rev-vdW-DF2 run on SiHCH₃ adsorbed on Si-terminated PtSi(011) (axes b < a < c) finished: shortest bond from adsorbate Si to surface Si = 2.31 angstrom, shortest interfacial Si–Pt bond, adsorbate Si to surface Pt = 2.48 angstrom, C–H bond length in the adsorbate = 1.10 angstrom, C–Si bond length in the adsorbate = 1.87 angstrom, Si–H bond length in the adsorbate = 1.50 angstrom
rev-vdW-DF2 run on SiHF₂ on the Si-terminated C49-TiSi₂(021) surface (a < c < b) finished: shortest bond from adsorbate Si to surface Si = 2.29 angstrom, shortest interfacial Si–Ti bond, adsorbate Si to surface Ti = 2.84 angstrom, shortest interfacial H–Ti bond, adsorbate H to surface Ti = 1.94 angstrom, F–Si bond length in the adsorbate = 1.60 angstrom, Si–H bond length in the adsorbate = 1.56 angstrom
rev-vdW-DF2 run on SiH₃SiH₂ on Si-terminated tetragonal MoSi₂(112) finished: shortest bond from adsorbate Si to surface Si = 2.35 angstrom, Si–H bond length in the adsorbate = 1.50 angstrom, Si–Si bond length in the adsorbate = 2.35 angstrom
rev-vdW-DF2 run on adsorbed SiClCH₃ on Si-terminated NiSi₂(111) finished: shortest bond from adsorbate Si to surface Si = 2.43 angstrom, shortest interfacial Si–Ni bond, adsorbate Si to surface Ni = 2.83 angstrom, C–H bond length in the adsorbate = 1.10 angstrom, C–Si bond length in the adsorbate = 1.89 angstrom, Si–Cl bond length in the adsorbate = 2.13 angstrom